Calculated properties

Task: estimate the PET-OMat-S (machine-learned potential) result for Ca3CdF8 in Pm-3m.
Answer: energy of mixing from CaF2 and CdF2 in the Fm-3m structure -0.343 meV/atom

Task: estimate the PET-OMat-S (machine-learned potential) result for CaCd3F8 in Pm-3m.
Answer: energy of mixing from CaF2 and CdF2 in the Fm-3m structure 0.675 meV/atom

Task: estimate the r2SCAN result for CaCdF4 in P4/mmm (remark: doubtful: it includes the strain energy of another functional's geometry).
Answer: energy of mixing from CaF2 and CdF2 in the Fm-3m structure 2.302 meV/atom